Computed values

PBEsol predicts that CdMg2Sr [Fm-3m] has a net spin moment of 0.00 μ_B/atom.